Calculated properties

- a parallel bilayer of WSe2 sliding from AbA BcB to AbA CaC stacking, at -2% biaxial strain, sites lettered from the bottom, anions in capitals: rev-vdW-DF2 (remark: the same calculation in r2SCAN+rVV10 missed its lab check; sensitive to the choice of valence shells) shear domain wall width (Frenkel-Kontorova model) 4.46 nm